Simulation summary

Q: What does DFT (r2SCAN) give for an O atom (bonded to 1 Ga and 3 Zn; 3.89 Å from the defect) at an O vacancy (charge +2; the missing O was bonded to 2 In and 1 Zn; nearest metals In at 2.2 Å, Zn at 2.5 Å, Ga at 2.9 Å, In at 3.4 Å and Zn at 3.5 Å) in amorphous InGaZnO4 (cooled at 3 K/ps) (remark: such values missed their lab check; a learned potential made the glass)?
A: The C_Q (e²qQ/h) of ¹⁷O is -3.40 MHz and the η (EFG) is 0.84.